First-principles data

[rev-vdW-DF2] Al5P2Sb3 (space group R3m, No. 160): computed band gap = 0.34 eV
[HSE] HfPbK2Te4 (space group P2/m, No. 10), at p = 0.5 GPa: computed band gap = 0.87 eV
[GGA-PBEsol] OsRuP4 (space group P2/m): computed band gap = 0.61 eV
[HSE] AuVNb2 (space group Ama2, No. 40), in the Nb2VRh lattice: computed band gap = 0.00 eV
[sX-LDA] In7P4As3 (space group R3m, No. 160): computed band gap = 0.43 eV
[GGA-PBEsol] NbVInC (space group P-3m1): computed band gap = 0.00 eV
[HSE] Au4BC (space group P4/mmm, No. 123): computed band gap = 0.00 eV
[DD-r2SCANH] H3SI (space group R3m, No. 160): computed band gap = 5.80 eV
[HSE] gallia (space group Pnma, No. 62), in the Sc2O3 lattice (remark: doubtful: the cells may differ in a second way, such as a distortion that only some of them made, so their differences needn't come from the stated change): computed band gap = 2.65 eV [measured: unstrained Ga2O3 (C2/m): band gap 4.9 eV (bulk)]
[GW (G₀W₀@HSE06)] SnHfS3Se (space group Pm, No. 6): computed band gap = 1.05 eV
[mBEEF] RbKCl2F2 (space group Cmcm, No. 63): computed band gap = 3.68 eV
[HSE] YKFr2I6 (space group Fm-3m, No. 225): computed band gap = 4.34 eV
[PBE0] AgYCaSrSe4 (space group P2/m, No. 10), -0.8% biaxial strain parallel to (001): computed band gap = 2.46 eV
[PBE0+SOC] GaAlB2Sb4 (space group Pmm2), +1% biaxial strain in the (001) plane: computed band gap = 0.97 eV
[evGW0@r2SCAN] RuTiTe (space group F-43m, No. 216): computed band gap = 1.29 eV
[HSE] Li2TaBiO6 (space group R3), +1.5% biaxial strain in the (0001) plane, other dimensions held: computed band gap = 2.92 eV